formula & space group & functional & result \\
\hline
IrRu$_{2}$ZrB & P4/mmm & r2SCAN & first-neighbor distance r(Ir–B) 2.04 Å; first-neighbor distance r(Ru–B) 2.06 Å; first-neighbor distance r(Zr–Ru) 2.90 Å \\
Mn$_{4}$Sm$_{8}$Ba$_{5}$O$_{21}$ & I4/m & r²SCAN+U & first-neighbor distance r(Mn–O) 2.04 Å; first-neighbor distance r(Sm–O) 2.33 Å; first-neighbor distance r(Ba–O) 2.65 Å \\
Cs3Cu5O4 & P21/c & r2SCAN & first-neighbor distance r(Cu–O) 1.80 Å; first-neighbor distance r(Cs–O) 2.95 Å \\
Au3Al2 & Pnma & r2SCAN & first-neighbor distance r(Au–Al) 2.56 Å \\